First-principles data

pair of neutral Nb and Au atoms in vacuum, lowest electronic state found, classical scattering by the repulsive part of the potential, by centre-of-mass energy by scalar-relativistic r2SCAN (remark: not checked against measurements) => momentum-transfer cross section at 100 eV 5.15 Å², momentum-transfer cross section at 300 eV 3.41 Å², momentum-transfer cross section at 1000 eV 2.01 Å², momentum-transfer cross section at 3000 eV 1.12 Å²
pair of neutral C and Xe atoms in vacuum, lowest electronic state found, classical scattering by the repulsive part of the potential, by centre-of-mass energy by scalar-relativistic CCSD(T) (remark: not checked against measurements) => momentum-transfer cross section at 100 eV 3.20 Å², momentum-transfer cross section at 300 eV 1.77 Å², momentum-transfer cross section at 1000 eV 0.815 Å², momentum-transfer cross section at 3000 eV 0.349 Å²